Computed values

Formula & Space group & Functional & Result & experimental value \\
\hline
Pd3Pb2Te & Cmcm & r2SCAN & calculated density 10.86 g/cm³; energy relative to competing phases 34 meV/atom; cohesive energy (E$_{coh}$) 3.71 eV atom⁻¹; Fermi-level density of states 0.44 per eV per atom & - \\
δ-Y$_{2}$S$_{3}$ & P2$_{1}$/m, monoclinic & r2SCAN & calculated density 3.80 g/cm³; energy relative to competing phases 9 meV/atom; cohesive energy (E$_{coh}$) 5.82 eV atom⁻¹ & density 3.87 g/cm³ (monoclinic, theoretical density), cohesive energy 5.91 eV per atom (heats of formation) \\
Sr$_{7}$Cu$_{16}$ZnO$_{24}$ & C2, monoclinic & r²SCAN+U & calculated density 5.55 g/cm³ & - \\
Y$_{3}$CuO$_{6}$ & P$\bar{1}$, triclinic & r2SCAN & calculated density 5.50 g/cm³; energy relative to competing phases 20 meV/atom; cohesive energy (E$_{coh}$) 6.40 eV atom⁻¹ & - \\
Ni$_{2}$TaGa & Fm$\bar{3}$m, cubic & r2SCAN & calculated density 11.77 g/cm³; energy relative to competing phases 37 meV/atom; cohesive energy (E$_{coh}$) 5.39 eV atom⁻¹; Fermi-level density of states 0.48 per eV per atom & - \\
perovskite KTaO$_{3}$ & - & r2SCAN & calculated density 7.01 g/cm³; energy relative to competing phases -86 meV/atom; cohesive energy (E$_{coh}$) 6.39 eV atom⁻¹ & density 7.012 g/cm³ (cubic perovskite) \\
YTa3O9 & P21 & r2SCAN & calculated density 8.00 g/cm³; energy relative to competing phases 1 meV/atom; cohesive energy (E$_{coh}$) 7.43 eV atom⁻¹ & - \\
Hf$_{5}$O$_{2}$ & C2/c, monoclinic & r²SCAN+rVV10 & calculated density 13.55 g/cm³; energy relative to competing phases 15 meV/atom; cohesive energy (E$_{coh}$) 7.28 eV atom⁻¹; Fermi-level density of states 0.26 per eV per atom & - \\
LaIn$_{3}$S$_{6}$ & P2$_{1}$/m, monoclinic & r2SCAN & calculated density 4.96 g/cm³; energy relative to competing phases 31 meV/atom; cohesive energy (E$_{coh}$) 4.07 eV atom⁻¹ & LaIn3S6 (orthorhombic, Pbam): density 4.1 g/cm³ (directly measured density) \\
KCaAsTe3 & P21/c & r²SCAN+rVV10 & calculated density 4.45 g/cm³; energy relative to competing phases 77 meV/atom; cohesive energy (E$_{coh}$) 3.20 eV atom⁻¹ & - \\
LiSr$_{2}$Hg & Amm2, orthorhombic & r²SCAN+rVV10 & calculated density 4.59 g/cm³; energy relative to competing phases 12 meV/atom; cohesive energy (E$_{coh}$) 1.86 eV atom⁻¹; Fermi-level density of states 0.70 per eV per atom & - \\
BiScTe$_{3}$ & R3m, rhombohedral & r²SCAN+rVV10 & calculated density 6.55 g/cm³; energy relative to competing phases 23 meV/atom; cohesive energy (E$_{coh}$) 3.69 eV atom⁻¹ & - \\
Sc$_{5}$Ru$_{19}$P$_{12}$ & P$\bar{6}$2m, hexagonal & r2SCAN & calculated density 8.13 g/cm³; energy relative to competing phases -3 meV/atom; cohesive energy (E$_{coh}$) 5.89 eV atom⁻¹; Fermi-level density of states 0.42 per eV per atom & - \\
Al2Se3 & P-3m1 & r²SCAN+rVV10 & calculated density 4.43 g/cm³; energy relative to competing phases 83 meV/atom; cohesive energy (E$_{coh}$) 4.03 eV atom⁻¹ & Al2Se3 (phase not stated): cohesive energy 3.93 eV per atom (heats of formation); Al2Se3 (α): density 3.91 g/cm³ \\
CdMoTeO$_{6}$ & P$\bar{4}$2$_{1}$m, tetragonal & r²SCAN+U+rVV10 & calculated density 5.76 g/cm³; energy relative to competing phases 9 meV/atom & density 5.59 g/cm³ (tetragonal, directly measured density) \\
ScTiN$_{2}$ & R$\bar{3}$m, rhombohedral & r2SCAN & calculated density 4.88 g/cm³; energy relative to competing phases -1 meV/atom; cohesive energy (E$_{coh}$) 6.63 eV atom⁻¹ & - \\